Compound; Symmetry; System; Functional; Remark; Result
Co₆SiGe₂; P-62m; Al replacing Ge (AlGe), 1 in 6; r²SCAN+rVV10; doubtful; total spin moment per cell 22.17 μ_B
GaAl₅N₄P₂; Cm; neutral vacancy on the Al sublattice (VAl) (site 3 of 5), 24-atom cell; LDA; -; calculated electronic gap between occupied and empty levels 0.000 eV